| formula | case | functional | remark | mean static electronic polarizability [Å³] |
|---|---|---|---|---|
| gaseous MoH(CO) | name: carbonylhydridomolybdenum | ωB97M-V without VV10//ωB97X-D3(BJ) | not checked against measurements | 11.0 |
| gaseous Ge2H6 | name: digermane | ωB97M-V without VV10//ωB97X-D3(BJ) | not checked against measurements | 10.4 |
| gaseous ZnMe2(SMe2) | name: (dimethyl sulfide)dimethylzinc | ωB97M-V without VV10//ωB97X-D3(BJ) | not checked against measurements | 15.2 |
| gaseous BMeI2 | name: diiodo(methyl)borane | ωB97M-V without VV10//ωB97X-D3(BJ) | not checked against measurements | 14.4 |
| gaseous WOF | name: fluorooxotungsten | ωB97M-V without VV10//ωB97X-D3(BJ) | not checked against measurements | 6.78 |
| gaseous GeH3Ph | name: phenylgermane | ωB97M-V without VV10//ωB97X-D3(BJ) | not checked against measurements | 15.2 |
| gaseous [ZnCl2]2 | name: zinc dichloride dimer | ωB97M-V without VV10//ωB97X-D3(BJ) | not checked against measurements | 15.0 |
| gaseous WF4Cl | name: chlorotetrafluorotungsten | ωB97M-V without VV10//ωB97X-D3(BJ) | not checked against measurements | 8.29 |
| gaseous ZnH(NHtBu) | name: (tert-butylamido)hydridozinc | ωB97M-V without VV10//ωB97X-D3(BJ) | not checked against measurements | 12.8 |
| gaseous InMe2(StBu) | name: (tert-butanethiolato)dimethylindium | ωB97M-V without VV10//ωB97X-D3(BJ) | not checked against measurements | 20.5 |
| gaseous Re(O)H | name: hydridooxorhenium | ωB97M-V without VV10//ωB97X-D3(BJ) | not checked against measurements; a ground state's spin is unsure | 7.79 |
| gaseous RhMe(CO)3 | name: tricarbonyl(methyl)rhodium | ωB97M-V without VV10//ωB97X-D3(BJ) | not checked against measurements | 14.1 |
| gaseous ZrCl3I | name: trichloroiodozirconium | ωB97M-V without VV10//ωB97X-D3(BJ) | not checked against measurements | 17.5 |
| gaseous GeMe(OH)3 | name: trihydroxy(methyl)germane | ωB97M-V without VV10//ωB97X-D3(BJ) | not checked against measurements | 8.07 |
| gaseous GeMe2Br | name: bromodimethylgermanium | ωB97M-V without VV10//ωB97X-D3(BJ) | not checked against measurements | 12.4 |
| gaseous Rh(C5Me5) | name: (pentamethylcyclopentadienyl)rhodium | ωB97M-V without VV10//ωB97X-D3(BJ) | not checked against measurements | 22.2 |
| gaseous InFCl | name: chlorofluoroindium | ωB97M-V without VV10//ωB97X-D3(BJ) | not checked against measurements | 8.03 |
| gaseous BMe2(StBu) | name: (tert-butanethiolato)dimethylborane | ωB97M-V without VV10//ωB97X-D3(BJ) | not checked against measurements | 16.8 |
| gaseous Mo(OEt) | name: ethoxomolybdenum | ωB97M-V without VV10//ωB97X-D3(BJ) | not checked against measurements | 14.1 |
| gaseous CH | name: methylidyne | ωB97M-V without VV10//ωB97X-D3(BJ) | not checked against measurements | 2.22 |
| gaseous Pd(OH)2 | name: dihydroxopalladium | ωB97M-V without VV10//ωB97X-D3(BJ) | not checked against measurements | 7.48 |
| gaseous SnCl(OH)2 | name: chlorodihydroxotin | ωB97M-V without VV10//ωB97X-D3(BJ) | not checked against measurements | 9.69 |
| gaseous Co(OMe)2 | name: dimethoxocobalt | ωB97M-V without VV10//ωB97X-D3(BJ) | not checked against measurements | 9.93 |
| gaseous RuCl2(CO) | name: carbonyldichlororuthenium | ωB97M-V without VV10//ωB97X-D3(BJ) | not checked against measurements | 12.1 |